Calculated properties

## N(CH3)2* → CH3NCH2* + H* on C-precovered, Si-terminated Mo3Si(110) (8.9 C/nm²), supercell area of 1.35 nm²
harmonic transition-state theory on rev-vdW-DF2 results
remark: this method missed its lab check on clean surfaces' barriers; the surface itself rearranges; the barrier may be too high, as the path starts above the reactants' lowest state; the layer rearranges into a higher form than its reference, and a lower one may exist; may include a further rebuilding of the surface
log10 of the forward rate constant in s⁻¹ (200 °C): -1.6
log10 of the forward rate constant in s⁻¹ (300 °C): 0.8
log10 of the forward rate constant in s⁻¹ (400 °C): 2.5
log10 of the backward rate constant in s⁻¹ (300 °C, per site at unit coverages): 5.0

## amorphous SiO2 with 4.1 OH/nm², band of the O-H stretch of hydrogen-bonded OH bonded to Si (one mode per cell) at the reacting site before the step O-H* + O-HfI3* → (O)2HfI2* + HI (earlier: HfI4 binds at O-H and loses I as HI), 1.5 nm² surface cell
GGA-PBEsol results
remark: not checked against measurements; one small patch, and a learned potential made the glass; rough, from few k-points
infrared intensity (per cell, summed over both in-plane directions): 1700 km/mol

## amorphous phase of In-Ga-Zn-O with 2:1:1 cation stoichiometry, H atom (neighbours Ga at 1.73 Å (which has 3 O), In at 1.91 Å (3 O); nearest O at 2.58 and 2.66 Å) at an O vacancy holding one H (charge 0; as H on metal; the missing O was bonded to 2 In and 1 Ga; nearest metals In at 1.7 Å, Ga at 2.0 Å, In at 2.2 Å, Zn at 3.8 Å and In at 3.9 Å)
LAK on r2SCAN geometries results
remark: not checked against measurements; a learned potential made the glass; it may ionize in a larger cell; this form is never the stable one in HSE06
isotropic ¹H hyperfine coupling: 220 MHz
principal ¹H hyperfine value (smallest in size): 214 MHz
principal ¹H hyperfine value (middle in size): 218 MHz
principal ¹H hyperfine value (largest in size): 227 MHz

## monoclinic hafnium dioxide (P2_1/c), substitutional scandium impurity at the hafnium site complexed with a substitutional titanium impurity at the hafnium site, q = 0, S = 1/2, approximately C1 symmetry
PBEsol on HSE06 geometries results
remark: a lower, rearranged state exists
net spin on all the Hf atoms: -0.04 electrons
net spin on all the O atoms: 1.05 electrons
net spin on all the Sc atoms: -0.01 electrons
net spin on all the Ti atoms: 0.00 electrons

## step Mo(cyclo-CCHCHCHCHCH)* → Mo* + cyclo-CCHCHCHCHCH* on Mo(321) + 7.2 C/nm², supercell area of 1.11 nm²
optB88-vdW//rev-vdW-DF2 results
remark: the same calculation in rev-vdW-DF2 missed its lab check on clean surfaces' barriers; the surface itself rearranges; the layer rearranges into a higher form than its reference, and a lower one may exist; the barrier may be far too high, as the path may not begin at the reactant's lowest pose
activation barrier from the adsorbed reactant: 1.62 eV

## amorphous InGaZnO4 with 6.9 OH per nm², band of the C-H stretch of CH bonded to two C and O (one mode per cell) at the reacting site before the step O-AlMe(OiPr)* + H2O → O-Al(OH)(OiPr)* + CH4 (earlier: AlMe2(OiPr) monomer binds at O-H and loses Me as CH4), 1.2 nm² cell
rev-vdW-DF2 results
remark: not checked against measurements; one small patch, and a learned potential made the glass
infrared intensity (per cell, field normal to the surface): 6.4 km/mol

## amorphous Ga-Zn oxide (Ga:Zn = 1:2), O atom (bonded to 4 Zn; 3.93 Å from the defect) at interstitial H (charge -1; as H on metal; nearest metals Zn at 1.6 Å, Zn at 1.7 Å, Ga at 2.7 Å, Zn at 3.0 Å and Ga at 3.5 Å)
r²SCAN results
remark: not checked against measurements; a learned potential made the glass; usually not the lowest form at this charge; includes a lasting rearrangement of the glass; without the cell's charged background, about 0.2 eV higher per unit of positive charge; with the core hole its sign may differ
initial-state O 1s binding-energy shift (relative to its element's mean in the defect-free film): -0.43 eV
initial-state O 1s binding-energy shift (relative to the same atom without the defect): 0.04 eV

## baddeleyite (zirconium oxide), substitutional carbon impurity at the oxygen site complexed with hydrogen in an interstitial position, charge +3, on the O site with 3 Zr at 2.05 to 2.16 Å, atom: C with 1 H at 1.09 Å, 2 O at 1.44 to 1.46 Å and 3 Zr at 2.24 to 2.77 Å, part of the defect
r²SCAN results
Bader charge of C (ground state): 0.49 e